Computed values

* B segregated at the Σ3 (111)[1-10] symmetric tilt grain boundary in fcc Cu, area per solute atom of 0.66 nm²: DFT (PBEsol) (remark: the same calculation in r2SCAN missed its lab check) E_seg at the most stable segregation site, relative to an interstitial site in bulk Cu (negative if bound) 0.00 eV